First-principles data

Task: estimate the MS2 result for a neutral H interstitial in CaGa2P2 [P63/mmc] (30-atom cell) (remark: doubtful).
Answer: total spin moment per cell 0.404 μB and maximum atom-resolved spin moment 0.029 μB

Task: estimate the HSE result for SiSeS [I212121].
Answer: theoretical electronic band gap 3.54 eV

Q: What does PET-OMat-S (machine-learned potential) give for LiCo$_3$Fe$_3$Si$_3$Ge [R3m, No. 160]?
A: The bulk modulus B$_0$ is 169 GPa.

Task: estimate the PBE+D3(BJ) result for a freestanding sheet of MnBi$_2$Se$_2$Te$_2$ [R3m, No. 160] (1L nanosheet).
Answer: theoretical electronic band gap 0.68 eV

Q: What does GGA-PBEsol give for Sb substituting for Ge (site 2 of 4) in Ge2Si3 [Imm2] (1 in 12) (remark: doubtful)?
A: The energy of substitution is 0.89 eV.

Q: What does GGA-PBEsol give for the (010) surface plane of Ta$_3$CN$_2$ [Imm2, No. 44] (4.5-Å-thick slab)?
A: The workfunction is 4.67 eV.

Task: estimate the PET-MAD-S 1.6 (machine-learned potential) result for a neutral Ba vacancy in ThCr2Si2-type BaRh$_2$As$_2$ [I4/mmm, No. 139] (25-site supercell, all Δμ = 0 relative to the elemental phases).
Answer: defect formation energy 2.65 eV

Q: What does AM05 give for the (111) surface of HfRh3 [Pm-3m] (9.1 Å film)?
A: The density of states N(E) averaged over approximately E$_F$ ± 0.2 eV is 1.045 states/eV per atom.